Calculated properties

WC run on CsCuBr3 [P6_3/mmc] finished: density of states within about 0.2 eV of the Fermi level = 0.865 states/eV per atom, largest spin moment on one atom = 0.236 μB
AM05 run on body-centered cubic Nb finished: density of states within about 0.2 eV of the Fermi level = 1.475 states/eV per atom, mean Fermi velocity = 5.756 10⁵ m/s
LDA (VWN) run on SrLi [Pm-3m] finished: density of states within about 0.2 eV of the Fermi level = 1.017 states/eV per atom, mean Fermi velocity = 4.909 10⁵ m/s
DFT (PBE) run on LaAgPbSb [P4/nmm], +4.5% (110) biaxial strain finished: density of states within about 0.2 eV of the Fermi level = 0.622 states/eV per atom, energy relative to the unstrained cell = 28.22 meV/atom, mean in-plane stress, positive in tension = 3.350 GPa
r2SCAN meta-GGA run on CrSi [P213], +1.5% uniaxial strain along [111] finished: density of states within about 0.2 eV of the Fermi level = 0.971 states/eV per atom
revTPSS run on SnGe7Si2 [R3m] finished: density of states within about 0.2 eV of the Fermi level = 0.054 states/eV per atom
r2SCAN+rVV10 run on V2Nb2MoC5 [R-3m] finished: density of states within about 0.2 eV of the Fermi level = 0.507 states/eV per atom
DFT (PBE) run on Hf4Al2CN [P-3m1], +1% (0001) biaxial strain finished: density of states within about 0.2 eV of the Fermi level = 0.354 states/eV per atom
DFT (PBEsol) run on Hf3Zr2C5 [R-3m], +2% uniaxial strain along [0001], other dimensions held finished: density of states within about 0.2 eV of the Fermi level = 0.150 states/eV per atom, energy relative to the unstrained cell = 7.013 meV/atom, uniaxial stress, positive in tension = 9.116 GPa
DFT (PBEsol) run on La2Ag4MgCd [P4/mmm] finished: density of states within about 0.2 eV of the Fermi level = 0.921 states/eV per atom
DFT (PBEsol) run on EuMg2Bi2 [P-3m1], +2.4% biaxial strain in the (0001) plane, other dimensions held finished: density of states within about 0.2 eV of the Fermi level = 1.036 states/eV per atom, spin polarisation near the Fermi level = 98.19 %, largest spin moment on one atom = 6.642 μB, energy relative to the unstrained cell = 9.257 meV/atom, mean in-plane stress, positive in tension = 2.096 GPa
DFT (PBE) run on Cr3Co3Ir2 [P-6m2], +1.6% (0001) biaxial strain finished: density of states within about 0.2 eV of the Fermi level = 1.042 states/eV per atom
r2SCAN meta-GGA run on RuO2 [P4_2/mnm] finished: density of states within about 0.2 eV of the Fermi level = 0.485 states/eV per atom, shear modulus (Hill average) = 105.6 GPa, Young's modulus (Hill average) = 282.1 GPa, elastic constant C11 = 325.3 GPa, elastic constant C12 = 271.4 GPa, elastic constant C13 = 209.1 GPa
DFT (PBE) run on BaHfInSn2 [Cmmm] finished: density of states within about 0.2 eV of the Fermi level = 0.657 states/eV per atom
PBE+D3 run on Mg2PbAsBr3 [P4/mmm] finished: density of states within about 0.2 eV of the Fermi level = 0.132 states/eV per atom
DFT (PBE) run on VTa3P4 [Pmm2], keeping the VMo3P4 lattice finished: density of states within about 0.2 eV of the Fermi level = 0.192 states/eV per atom